At the r²SCAN level, Cd substituting for Ga in VRh3Ga2 (P4/mmm) (1 in 8) shows a near-Fermi-level density of states (DOS, window half-width ≈ 0.4 eV) of 0.593 states/eV per atom.
At the TASK level, HfTaFe2Ga10 (I4/mmm) shows a near-Fermi-level density of states (DOS, window half-width ≈ 0.4 eV) of 0.369 states/eV per atom.